Computed values

With ωB97X-D3(BJ), we obtain for the transition state of the gas-phase protolysis Sn(CH3)4 + HCl → Sn(CH3)3Cl + CH4 (singlet path) a Sn-C distance (breaking bond) of 2.34 Å, a Sn-C Mayer bond order (breaking bond) of 0.61, a H-Cl distance (breaking bond) of 1.64 Å, a H-Cl Mayer bond order (breaking bond) of 0.45, a Sn-Cl distance (forming bond) of 3.03 Å and a Sn-Cl Mayer bond order (forming bond) of 0.27.